DFT results

HSE06 predicts that tetragonal Zn2CdBeS4 (space group #121) has a lowest Γ-point phonon frequency excluding acoustic modes (imaginary reported as negative) of 83.82 cm⁻¹.
PET-MAD-S 1.6 (machine-learned potential) predicts that orthorhombic NbTa2ZrB4 (space group #25) has a lowest Γ-point phonon frequency excluding acoustic modes (imaginary reported as negative) of 115.5 cm⁻¹.
r2SCAN predicts that MnLi5 (space group Cmmm) (remark: not the ground state) has a lowest Γ-point phonon frequency excluding acoustic modes (imaginary reported as negative) of 151.8 cm⁻¹.
HSE06 predicts that delafossite CoPtO2 ((0001)-plane biaxial strain: +1.2%) has a lowest Γ-point phonon frequency excluding acoustic modes (imaginary reported as negative) of 169.2 cm⁻¹.